First-principles data

HgAg2GeS2Te2 (space group Aem2, no. 39) was studied in mBJ, where its threshold energy for strong absorption (10 per micrometer) equals 1.816 eV, its R(589 nm) equals 30.81 %, its RI at 589 nm equals 3.091, its extinction coefficient at 589 nm equals 1.064, its RI at 193 nm equals 1.891 and its extinction coefficient at 193 nm equals 1.908.

Within DFT-LDA, Sc3YO6 (space group R-3, no. 148) is found to have a threshold energy for strong absorption (10 per micrometer) of 4.353 eV, a R(589 nm) of 14.38 %, a RI at 589 nm of 2.221, an extinction coefficient at 589 nm of 0.000, a RI at 193 nm of 2.302 and an extinction coefficient at 193 nm of 1.013.

Within r2SCAN-L, normal spinel Al2MgO4 (-1.5% axial strain in the [111] direction) (remark: doubtful: the k-mesh, or the interpolation on it, may be too coarse) is found to have a threshold energy for strong absorption (10 per micrometer) of 6.471 eV.

Within r2SCAN meta-GGA, TiBaAs2O8 (space group C2/m, no. 12) is found to have a threshold energy for strong absorption (10 per micrometer) of 3.854 eV, a R(589 nm) of 11.01 %, a RI at 589 nm of 1.993, an extinction coefficient at 589 nm of 0.000, a RI at 193 nm of 2.187 and an extinction coefficient at 193 nm of 0.733.